Calculated properties

Q: What does r²SCAN give for RhLaGeF (#129)?
A: The zz component of the La electric-field-gradient tensor in its principal axis system is -2.43 ×10²¹ V/m², the electric field gradient asymmetry η at the lanthanum nucleus is 0.00, the absolute value of eQV_zz/h at the lanthanum nucleus is 12.1 MHz, the La NQR frequency ν_NQR (highest line) is 2.60 MHz, the zz component of the Rh electric-field-gradient tensor in its principal axis system is -0.01 ×10²¹ V/m² and the zz component of the Ge electric-field-gradient tensor in its principal axis system is -1.32 ×10²¹ V/m².

Task: estimate the r²SCAN result for Sn3Zr5Si (#193).
Answer: electron occupation of the 4d subshell per zirconium atom 3.2, barycentre of the filled part of the Zr 4d band referenced to the Fermi energy -1.82 eV, electron occupation of the 5s subshell per tin atom 1.3, barycentre of the filled part of the Sn 5s band referenced to the Fermi energy -7.76 eV, electron occupation of the 5p subshell per tin atom 2.9 and barycentre of the filled part of the Sn 5p band referenced to the Fermi energy -2.58 eV

Q: What does HSE06 give for Nb2Ba4O9 (#176)?
A: The calculated band-gap energy is 5.16 eV.

Q: What does HSE06 give for Na2Si2O5 (P21/c)?
A: The calculated band-gap energy is 6.38 eV.